First-principles data

Formula & Space group & Case & Theory & Remark & Result \\
\hline
BaZnCl4 & Pbcn & (001) surface, 3.4 Å film & r²SCAN & - & IP 7.59 eV \\
CaAlGeO4F & C2/c & - & r²SCAN & - & volume 11.4 Å^3/atom \\
Ba2SrSnO & P4/mmm & - & HSE06 & - & enthalpy of formation -1.52 eV atom⁻¹ \\
LaRh2B2N & I4/mmm & point defect O_N, on 1 of 5 sublattice sites & HSE06 & - & N(E) within ~0.4 eV of EF 0.129 states/eV per atom \\
Nb2RuAl3 & P63/mmc & - & PBEsol & - & volume 15.2 Å^3/atom \\
Ca3PdGa3Sn2 & P-62m & - & r²SCAN & - & N(E) within ~0.4 eV of EF 0.362 states/eV per atom \\
AcCdAsO & P4/nmm & - & DD-r2SCANH & - & computed band gap 1.80 eV \\
ZrGe2N4 & R3m & point defect Al_Ge (3-fold site), on 1 of 8 sublattice sites & HSE06 & doubtful: it includes the strain energy of another functional's geometry & ΔE_sub -0.66 eV \\